{"formula": "gas-phase reaction CH3N(CH3)CHO → CH3N(CH3)CO + H", "xc": "a collision-limit estimate on CCSD(T)//PBE0-D3(BJ) with Lindemann falloff", "remark": "not checked against measurements", "log k upper limit (base 10, k in s⁻¹) at 300 °C and 100 Pa N2": -19.0}